{"formula": "OH-terminated α-cristobalite SiO₂(101), 4.9 single SiOH/nm²", "case": "reaction Ta-O-H* + HfCl4 → Ta-O-HfCl3* + HCl (next cycle's ligand exchange; following O-H* + TaCl5 → O-TaCl4* + HCl and then O-TaCl4* + H2O → O-TaCl3(OH)* + HCl and then O-TaCl3(OH)* + H2O → O-TaCl2(OH)2* + HCl and then O-TaCl2(OH)2* + H2O → O-TaCl(OH)3* + HCl and then O-TaCl(OH)3* + H2O → O-Ta(OH)4* + HCl; the grafted Ta is bonded to one O and one OH of the surface), surface cell area 1.63 nm²", "xc": "ωB97M-V//r²SCAN+rVV10", "remark": "r2SCAN+rVV10 missed its lab check on barriers; a higher saddle may lie on the way", "E_a (relative to the adsorbed state) [eV]": 1.19, "transition state energy with respect to the isolated reactants [eV]": -1.02, "barrier for the back reaction of the adsorbed products [eV]": 0.33, "overall barrier height, largest energy difference between any state and a later, higher one, counting desorption [eV]": 1.19}